| Crystal | Symmetry | Method | Result |
|---|---|---|---|
| MgBe$_{2}$TeO$_{6}$ | C2/c, monoclinic | r2SCAN | m* of holes at 8° from the a-axis 1.8 m₀; m*$_{h}$,b 3.6 m₀; hole effective mass at 8° from the normal to the ab plane 11 m₀ |
| La9AlGe3S21 | R3 | r2SCAN | hole effective mass m$_{h}$* in the (001) plane 2.8 m₀; m*$_{h}$,∥c 1.3 m₀ |